First-principles data

a 3-atom Mo cluster on TiN(111), with a full layer of O in the places of the next N, and H on one O in three, lowest form found, unreacted with the surface by DFT (PBEsol) (remark: the same calculation in r2SCAN+rVV10 missed its lab check; rests on an intact structure that is metastable against reacting with the surface; an idealized termination; the flat form isn't level) -> island binding energy per atom with respect to well-separated adatoms (> 0 if bound) 1.01 eV, energy cost of splitting off one atom as an isolated adatom 1.69 eV, E/atom above the bulk metal 3.54 eV, average binding energy per atom of the supported cluster, free-atom reference (positive = bound) 3.58 eV
the reaction CH3CH2CHC* → CH3CHCHC* + H* on Si-terminated ZrSi2(021) (axes c < a < b) by rev-vdW-DF2 (remark: this method missed its lab check) -> E_TS − E_IS, with the adsorbed reactant as initial state 0.89 eV
surface-bound atomic oxygen on iridium (111), 1.7 O atoms/nm², most stable site by BEEF-vdW on rescaled rev-vdW-DF2 geometries (remark: the same calculation in rev-vdW-DF2 missed its lab check on pure metals) -> E_ads(O) vs. H2O(g) − H2(g) (exothermic if < 0) 0.62 eV
monoclinic HfO2 (space group P21/c), W on Hf's site, net spin 2 μB at charge 0 and 3 μB at charge -1 by HSE06 hybrid DFT (remark: such values missed their lab check) -> structural relaxation energy of the q = 0 state from the atomic positions of the q = -1 state 1.40 eV, Huang-Rhys parameter for charge state 0, from the relaxed geometry of charge state -1 38, ħΩ (charge 0, 0/-1 configuration coordinate) 32 meV, ħΩ (charge -1, 0/-1 configuration coordinate) 25 meV
a-In–Ga–Zn–O with cation ratio In:Ga:Zn = 1:3:6, O atom (neighbours Ga at 1.82 Å (which has 4 O), Zn at 2.00 Å (5 O), In at 2.19 Å (5 O); 2.64 Å from the defect) at an O vacancy (charge +1; the missing O was bonded to 1 Ga and 2 Zn; nearest metals Zn at 1.7 Å, Ga at 1.7 Å, Zn at 2.3 Å, Zn at 2.6 Å and Ga at 3.3 Å) by LAK on r2SCAN geometries (remark: a learned potential made the glass; this form is never the stable one in HSE06) -> s-orbital spin population in the atom's PAW sphere 0.004 electrons, p-orbital spin population in the atom's PAW sphere 0.051 electrons
InGaZnO4 in the amorphous phase, O atom (bonded to 2 In and 2 Ga; 3.81 Å from the defect) at interstitial H (charge -1; as a hydroxyl; nearest metals In at 2.6 Å, Zn at 2.6 Å, Ga at 2.7 Å, Ga at 2.8 Å and In at 3.0 Å) by r2SCAN meta-GGA (remark: not checked against measurements; a learned potential made the glass; metals trap two of the electrons, and in HSE06 such forms are almost never as stable as charge +1; includes a lasting rearrangement of the glass; without the cell's charged background, about 0.2 eV higher per unit of positive charge; with the core hole its sign may differ) -> ΔE_B(O 1s, initial state) with respect to the pristine-film O average 0.06 eV, initial-state O 1s core-level shift (CLS) from the same atom's binding energy in the pristine structure -0.16 eV
tetragonal Pd5TlSe (space group P4/mmm), r2SCAN structure by HSE06 + Boltzmann transport with a constant relaxation time (remark: the same calculation in r2SCAN missed its lab check on Hall coefficients for a constant mean free path) -> ordinary Hall coefficient for B ∥ a and ω_cτ ≪ 1 at 295 K (R_H < 0 for electrons) -3.35 ×10⁻¹⁰ m³/C, 295 K low-field ordinary Hall coefficient (B along c, electrons negative, holes positive) -2.32 ×10⁻¹⁰ m³/C, ordinary ⟨R_H⟩ (295 K, B → 0, orientation average) -3.00 ×10⁻¹⁰ m³/C
a-In–Ga–Zn–O with cation ratio In:Ga:Zn = 1:3:2, O atom (neighbours Ga at 1.88 Å (which has 4 O), Ga at 1.91 Å (4 O), Ga at 1.96 Å (5 O)), defect-free, quenched sample 4, 1 eV broadening, energy scale calibrated to ZnO's measured peak by r2SCAN with half a core hole (remark: not checked against measurements; a learned potential made the glass) -> X-ray absorption cross-section σ at O K-edge peak 1 of 2 1.52 Mb, O K-edge absorption cross section at the 2nd of 2 peaks 0.48 Mb